## lutetium pyrosilicate in Fd3̄m
GGA-PBEsol results
E_f: -3.24 eV atom⁻¹

## aluminum monoxide in P4₁2₁2
DFT-LDA results
electron effective mass m*: 1.06 mₑ